- Zr3RuAl3Si2 (space group P-62m): DFT-r2SCAN Vzz at the Si nucleus -2.28 ×10²¹ V/m², asymmetry parameter of the electric field gradient at Si 0.00